With r²SCAN, we obtain for the (213) facet of tetragonal Fe$_2$TaB$_2$ [I4/mmm, #139] a surface energy σ of 3.06 J/m^2.
With HSE06, we obtain for rhombohedral NdRbS$_2$ [R$\bar{3}$m, #166] (remark: 4f levels left out) a calculated band-gap energy of 3.12 eV.
With the study of doping limits (r²SCAN, against HSE06's band edges), we obtain for K5BaNbAs4 [Cc, no. 9] an n-type doping limit (E$_{CBM}$ − E$_F$) of 0.27 eV.
Calculations on rhombohedral ZnAuK$_2$ [R3m, #160] with rev-vdW-DF2 yield a volume of 37.7 Å³/atom.
Calculations on zabuyelite (lithium carbonate) with DD-r²SCANH yield a bandgap difference (lowest direct − fundamental, DD-r2SCANH) of 0.13 eV.
With r²SCAN, we obtain for BaAg2GeTe4 [I222, no. 23] a modulus of elasticity in shear of 11 GPa and an elastic modulus of 29 GPa.
With r²SCAN+rVV10, we obtain for the (110) facet of cubic TiRu$_2$Ge [Fm$\bar{3}$m, #225] a vacuum work function of 4.45 eV.
With r²SCAN+rVV10, we obtain for chrysoberyl-type beryllium chromite a net magnetic moment μ of 0.00 μB per atom.